Q: What does DD-r2SCAN give for an oxygen divacancy (V_O–V_O) in θ-aluminum(III) oxide (C2/m) (ground-state configuration in each charge state) (remark: the supercell may bias an open shell's anisotropy; not checked against measurements)?
A: The lowest principal elastic dipole moment at charge -1 and E_F = E_v (positive sign: defect expands the lattice) is -6.7 eV, the intermediate principal component of the defect elastic dipole in charge state -1, Fermi energy at the valence-band maximum, positive for a defect that expands the host is -1.5 eV and the maximum principal elastic dipole, charge -1, E_F − E_VBM = 0 (positive for expansion) is 2.4 eV.

Task: estimate the DFT-r2SCAN result for Si on Ta's site in θ-TaN (P-6m2) (remark: a doubtful electronic state; not checked against measurements).
Answer: minimum principal component of the elastic dipole tensor (positive = expansive) -6.9 eV, second-largest principal component of the elastic dipole tensor (positive if the defect expands the lattice) -6.9 eV and maximum eigenvalue of the elastic dipole tensor P_ij (positive = expansive) 5.7 eV